Calculated properties

single Cr atom adsorbed at the B step edge (triangular microfacet) of Hf(0001)
functional: DFT (PBEsol)
distance to the nearest Hf atom (at the step's foot): 2.58 Å
magnitude of its Hirshfeld spin moment (at the step's foot): 3.25 μB